DFT results

| Crystal | Symmetry | Case | Theory | Result |
|---|---|---|---|---|
| cubic ruthenium metal | #225 | Ca substituting for Ru at an intrinsic stacking fault (ISF) on (111) | r2SCAN (VASP) | Bader charge on Ca at the site closest to the fault plane 1.1 e; minimum Ca–Ru separation for the site nearest the fault plane 2.739 Å; distance of the Ca atom from its nominal position when occupying the site nearest the fault plane 0.12 Å; Bader charge of Ca far from the fault 1.2 e; d_min(Ca–Ru) far from the fault 2.802 Å; off-center displacement of Ca far from the fault 0.00 Å |
| one calcium atom on an unsupported 1H-phase TaS2 monolayer with one sulfur vacancy on the upper side | - | adsorption site on approach from below | rev-vdW-DF2 | Bader charge of Ca 1.46 e; local magnetic moment on the Ca atom from Hirshfeld partitioning 0.00 μ_B; total magnetization 0 μ_B; shortest Ca–S interatomic distance 2.59 Å; shortest Ca–Ta interatomic distance 3.55 Å |